Simulation summary

1. Ba2Ag6ZnSn in R-3m: DFT-r2SCAN R at λ = 450 nm 55 %, R at λ = 550 nm 58 %, R at λ = 633 nm 58 %, R at λ = 650 nm 60 %
2. RhSrSb in P2₁/c, no. 14: r²SCAN+rVV10 R at λ = 450 nm 41 %, R at λ = 550 nm 46 %, R at λ = 633 nm 49 %, R at λ = 650 nm 49 %
3. Ga₇Cu₂La₃ in R3̄m, no. 166: DFT-r2SCAN R at λ = 450 nm 61 %, R at λ = 550 nm 63 %, R at λ = 633 nm 62 %, R at λ = 650 nm 62 %
4. Zn₃IrCa in P4/nmm, no. 129: DFT-r2SCAN R at λ = 450 nm 47 %, R at λ = 550 nm 61 %, R at λ = 633 nm 62 %, R at λ = 650 nm 63 %
5. Zn₃Pd₂Sr₂ in C2/m, no. 12: DFT-r2SCAN R at λ = 450 nm 41 %, R at λ = 550 nm 59 %, R at λ = 633 nm 66 %, R at λ = 650 nm 67 %
6. Ce2InGe2 in P4/mbm: DFT-r2SCAN R at λ = 450 nm 50 %, R at λ = 550 nm 53 %, R at λ = 633 nm 53 %, R at λ = 650 nm 53 %
7. InPdZr₂ in P4/mmm, no. 123: DFT-r2SCAN R at λ = 450 nm 44 %, R at λ = 550 nm 47 %, R at λ = 633 nm 51 %, R at λ = 650 nm 52 %
8. Y₃Se₂S in Immm, no. 71: DFT-r2SCAN R at λ = 450 nm 27 %, R at λ = 550 nm 62 %, R at λ = 633 nm 73 %, R at λ = 650 nm 75 %
9. In₃Sb in P6₃/mmc, no. 194: r²SCAN+rVV10 R at λ = 450 nm 84 %, R at λ = 550 nm 83 %, R at λ = 633 nm 82 %, R at λ = 650 nm 82 %
10. La5Pt3 in P63/mcm: DFT-r2SCAN R at λ = 450 nm 38 %, R at λ = 550 nm 64 %, R at λ = 633 nm 69 %, R at λ = 650 nm 70 %
11. SnRh₂Mg in Fm3̄m, no. 225: DFT-r2SCAN R at λ = 450 nm 43 %, R at λ = 550 nm 52 %, R at λ = 633 nm 47 %, R at λ = 650 nm 47 %
12. Mn₂ZrGe₂ in I4/mmm, no. 139: DFT-r2SCAN R at λ = 450 nm 45 %, R at λ = 550 nm 50 %, R at λ = 633 nm 51 %, R at λ = 650 nm 51 %
13. YRu2IrB in P4/mmm: DFT-r2SCAN R at λ = 450 nm 52 %, R at λ = 550 nm 44 %, R at λ = 633 nm 39 %, R at λ = 650 nm 40 %
14. Ti₃NSe in Cmcm, no. 63: DFT-r2SCAN R at λ = 450 nm 52 %, R at λ = 550 nm 56 %, R at λ = 633 nm 57 %, R at λ = 650 nm 57 %
15. Sn₃Mg₆Sr₂ in P6̄2m, no. 189: DFT-r2SCAN R at λ = 450 nm 59 %, R at λ = 550 nm 54 %, R at λ = 633 nm 50 %, R at λ = 650 nm 50 %
16. Al₂ZnBa₂ in Immm, no. 71: DFT-r2SCAN R at λ = 450 nm 43 %, R at λ = 550 nm 45 %, R at λ = 633 nm 48 %, R at λ = 650 nm 49 %
17. Al₂ZnLa₈ in Immm, no. 71: DFT-r2SCAN R at λ = 450 nm 66 %, R at λ = 550 nm 68 %, R at λ = 633 nm 69 %, R at λ = 650 nm 69 %
18. Pd₁₂ZrHf₃ in P4/mmm, no. 123: DFT-r2SCAN R at λ = 450 nm 65 %, R at λ = 550 nm 62 %, R at λ = 633 nm 57 %, R at λ = 650 nm 56 %
19. AlGaMg₃ in Immm, no. 71: DFT-r2SCAN R at λ = 450 nm 78 %, R at λ = 550 nm 77 %, R at λ = 633 nm 76 %, R at λ = 650 nm 76 %
20. Cu₂MgSc in Fm3̄m, no. 225: DFT-r2SCAN R at λ = 450 nm 39 %, R at λ = 550 nm 40 %, R at λ = 633 nm 66 %, R at λ = 650 nm 70 %
21. Sn₄AlZn₃Ba₂ in P4̄m2, no. 115: DFT-r2SCAN R at λ = 450 nm 60 %, R at λ = 550 nm 55 %, R at λ = 633 nm 55 %, R at λ = 650 nm 55 %
22. Al₄AgCa in C2/m, no. 12: DFT-r2SCAN R at λ = 450 nm 69 %, R at λ = 550 nm 68 %, R at λ = 633 nm 69 %, R at λ = 650 nm 68 %
23. Zn₅AuAg₄ in P4/mmm, no. 123: DFT-r2SCAN R at λ = 450 nm 58 %, R at λ = 550 nm 58 %, R at λ = 633 nm 85 %, R at λ = 650 nm 89 %
24. RhW₃Nb₄ in Pmmm, no. 47: DFT-r2SCAN R at λ = 450 nm 55 %, R at λ = 550 nm 64 %, R at λ = 633 nm 68 %, R at λ = 650 nm 69 %